Calculated properties

According to DFT (r2SCAN), an B atom in an interstitial site at the Σ5 (210) symmetric tilt grain boundary with tilt axis [001] in L12 Al3Sc (one solute atom per 1.12 nm²) (remark: not checked against measurements) has a solute-induced change in the work of separation per solute atom in the Rice-Wang model, lowest-energy site on either fracture surface (negative = embrittling) of -0.18 eV, a work of separation with solute minus that without, per area (solute at the most stable site of either fracture surface) of -0.03 J/m^2 and a surface segregation energy from an interstitial site in bulk Al3Sc, solute at its most stable site on either fracture surface (negative if bound) of -1.07 eV. According to DFT (PBEsol), boron on Si sites in the tetragonal WSi2(110) / N-terminated TiN(111) coincidence interface (one solute atom per 0.71 nm², matched at 4:9 surface cells, rotated by 0.2°, TiN strained by 1.2% and 0.4%) (remark: the same calculation in r2SCAN missed its lab check; an idealized interface, with no sites tried inside the TiN) has a Rice-Wang strengthening energy per solute atom (positive = strengthening, negative = embrittling), solute remaining on the WSi2 surface of 0.34 eV. According to DFT (r2SCAN), Mn substituting for Al at the coincidence interface of Al3Sc(111) with O-terminated α-quartz SiO2(0001) (one solute atom per 0.87 nm², matched at 3:4 surface cells, rotated by 30°, SiO2 strained by 1.7% and 1.7%) (remark: this method missed its lab check; an idealized interface, with no sites tried inside the SiO2; the partner has distorted; a lower structure may exist; the conductor would break within itself first; the fracture surfaces are metastable; the bare oxygen-rich face may have a lower form) has a Rice-Wang strengthening energy per solute atom (positive = strengthening, negative = embrittling), solute remaining on the Al3Sc surface of 0.17 eV and a solute-induced change in the work of separation per unit area, with the solute left on the Al3Sc fracture surface of 0.03 J/m^2. At the DFT (r2SCAN) level, Ta at the coincidence interface of Mo(110) with Ta-terminated WC-type TaN(0001) (one solute atom per 1.05 nm², matched at 15:14 surface cells, rotated by 0.4°, TaN strained by 1.4% and -0.7%) (remark: this method missed its lab check; an idealized interface, with no sites tried inside the TaN; the host has moments that may be an artifact) shows a Rice-Wang strengthening energy per solute atom (positive = strengthening, negative = embrittling), solute remaining on the TaN surface of 1.58 eV and a solute-induced change in the work of separation per unit area, with the solute left on the TaN fracture surface of 0.24 J/m^2. According to DFT (PBEsol), S at the Σ11 (332)[1-10] symmetric tilt grain boundary in bcc Mo (one solute atom per 0.93 nm²) (remark: only its sign in r2SCAN was checked against measurements) has a solute-induced change in the work of separation per solute atom in the Rice-Wang model, lowest-energy site on either fracture surface (negative = embrittling) of -1.98 eV. According to DFT (PBEsol), interfacial Zr in the Cu(111)/Ta-TaN(0001) coincidence interface (Ta-terminated TaN, WC structure type) (one solute atom per 0.66 nm², matched at 4:3 surface cells, rotated by 30°, TaN strained by -0.6% and -0.6%) (remark: the same calculation in r2SCAN missed its lab check; an idealized interface, with no sites tried inside the TaN; the conductor would break within itself first) has a Rice-Wang strengthening energy per solute atom (positive = strengthening, negative = embrittling), solute remaining on the TaN surface of 0.20 eV. According to DFT (PBEsol), substitutional Si on the Rh site at the Σ3 (111)[1-10] symmetric tilt grain boundary of CsCl-type RhAl (one solute atom per 0.61 nm²) (remark: not checked against measurements; the fracture surfaces are metastable) has a solute-induced change in the work of separation per solute atom in the Rice-Wang model, lowest-energy site on either fracture surface (negative = embrittling) of -1.16 eV. According to DFT (PBEsol), Ti at the Σ7(111) twist GB in fcc Cu (one solute atom per 1.16 nm²) (remark: only its sign in r2SCAN was checked against measurements) has a Rice-Wang ΔW_sep per solute, no solute migration to a better surface site after cleavage (< 0 embrittling) of 0.43 eV. At the DFT (r2SCAN) level, the H impurity at a coherent Ir(111)–Ru(0001) interface (one solute atom per 0.77 nm², matched at 1:1 surface cells, rotated by 0°, Ru strained by 0.5% and 0.5%) (remark: this method missed its lab check; an idealized interface, with no sites tried inside the Ru; the conductor would break within itself first) shows a free-surface minus interface segregation energy per solute atom (Rice-Wang, negative = embrittling), with the solute on the Ir fracture surface of -1.25 eV and a solute-induced change in work of separation, with the solute on the Ir side after fracture of -0.26 J/m^2. According to DFT (r2SCAN), an interstitial N atom at the TiN(111)/C54-TiSi2(001) coincidence interface with Ti termination on the TiN side (one solute atom per 1.38 nm², matched at 7:19 surface cells, rotated by 4.2°, TiN strained by -3.1% and -3.6%, with a the shortest axis and c the longest) (remark: this method missed its lab check; an idealized interface, with no sites tried inside the TiN; may not be fully relaxed; the host has moments that may be an artifact; the interface was relaxed in a higher electronic state; the conductor would break within itself first) has a Rice-Wang strengthening energy per solute atom (positive = strengthening, negative = embrittling), solute remaining on the TiSi2 surface of -0.09 eV and a solute-induced change in the work of separation per unit area, with the solute left on the TiSi2 fracture surface of -0.01 J/m^2. According to RPBE, Ti at the (21-31) twin boundary in hcp Ru (one solute atom per 0.93 nm²) (remark: only its sign in r2SCAN was checked against measurements) has a solute-induced change in the work of separation per solute atom in the Rice-Wang model, lowest-energy site on either fracture surface (negative = embrittling) of -0.32 eV. At the DFT (r2SCAN) level, substitutional Cl on the Al site at the Σ3 (112)[1-10] symmetric tilt grain boundary of CsCl-type RuAl (one solute atom per 0.87 nm²) (remark: not checked against measurements; the host has moments that may be an artifact) shows a solute-induced change in the work of separation per solute atom in the Rice-Wang model, lowest-energy site on either fracture surface (negative = embrittling) of -3.71 eV, a work of separation with solute minus that without, per area (solute at the most stable site of either fracture surface) of -0.68 J/m^2 and a ΔE_seg,surf vs substitutional site in bulk RuAl, most stable site on either fracture surface, negative if bound of -4.57 eV. At the RPBE level, S substituting for Cu at the metastable form of the coincidence interface of Al-terminated θ-CuAl2(001) with Ta-terminated WC-type TaN(0001) (one solute atom per 1.08 nm², matched at 3:15 surface cells, rotated by 15°, TaN strained by 0.1% and -3.7%) (remark: the same calculation in r2SCAN missed its lab check; an idealized interface, with no sites tried inside the TaN; the clean interface may be only metastable; a lower, rearranged form isn't counted; the conductor would break within itself first; the fracture surfaces are metastable) shows a Rice-Wang strengthening energy per solute atom (positive = strengthening, negative = embrittling), solute remaining on the CuAl2 surface of -0.86 eV. According to RPBE, Cl substituting for Co at the coincidence interface of Si-terminated CoSi2(111) with Ru(0001) (one solute atom per 0.86 nm², matched at 7:13 surface cells, rotated by 5.2°, Ru strained by 2% and 2%) (remark: the same calculation in r2SCAN missed its lab check; an idealized interface, with no sites tried inside the Ru; the conductor would break within itself first) has a Rice-Wang strengthening energy per solute atom (positive = strengthening, negative = embrittling), solute remaining on the CoSi2 surface of -2.78 eV. At the DFT (r2SCAN) level, Al replacing Mo at the (112)[1-10] STGB in C11b MoSi2 (one solute atom per 0.82 nm²) (remark: not checked against measurements) shows a solute-induced change in the work of separation per solute atom in the Rice-Wang model, lowest-energy site on either fracture surface (negative = embrittling) of -2.01 eV, a work of separation with solute minus that without, per area (solute at the most stable site of either fracture surface) of -0.39 J/m^2 and a ΔE_seg,surf vs substitutional site in bulk MoSi2, most stable site on either fracture surface, negative if bound of -3.53 eV. According to DFT (r2SCAN), interstitial B at the Al3Sc(111)/Ru(0001) coincidence interface (one solute atom per 0.87 nm², matched at 3:13 surface cells, rotated by 16.1°, Ru strained by 2.7% and 2.7%) (remark: this method missed its lab check; an idealized interface, with no sites tried inside the Ru; the conductor would break within itself first) has a Rice-Wang strengthening energy per solute atom (positive = strengthening, negative = embrittling), solute remaining on the Al3Sc surface of 0.34 eV and a solute-induced change in the work of separation per unit area, with the solute left on the Al3Sc fracture surface of 0.06 J/m^2.